Computed values

- amorphous SiO2 with 4.1 OH per nm², HfCl4 adsorbed on a full inhibitor layer of 1,2,4-triazole (bound by triazole + OH* → C2H2N3* + H2O; 3.4 per nm²), 1.45 nm² cell: transition-state theory on ωB97M-V//r2SCAN+rVV10 (remark: not checked against measurements; one patch of a glass that a learned potential made; the slab has a lower form; with estimated vibrations) kB T² d ln k_des/dT for molecular desorption at 250 °C 1.75 eV, common logarithm of k_des in s⁻¹ for the molecularly adsorbed species leaving intact at 150 °C -2.9, common logarithm of k_des in s⁻¹ for the molecularly adsorbed species leaving intact at 250 °C 1.1, common logarithm of k_des in s⁻¹ for the molecularly adsorbed species leaving intact at 350 °C 3.8
- GaInO4Zn (P2/m), defect pair of nitrogen substituting for oxygen and the indium vacancy, defect of net charge +2 at the In position 2.15–2.21 Å from 6 O and the O position 1.94 Å from 1 Ga and 2.21–2.23 Å from 3 In, row-wise Ga/Zn order: r²SCAN atoms-in-molecules (AIM) charge of one oxygen atom 1.5 Å from the defect's center -0.69 e, atoms-in-molecules (AIM) charge of one oxygen atom 1.9 Å from the defect's center -0.72 e, atoms-in-molecules (AIM) charge of one oxygen atom 2.7 Å from the defect's center -1.26 e, q_Bader(O) averaged over 2 atoms 2.8 Å from the defect center -1.25 e, atoms-in-molecules (AIM) charge of one indium atom 2.8 Å from the defect's center 1.91 e, atoms-in-molecules (AIM) charge of one gallium atom 3.0 Å from the defect's center 1.88 e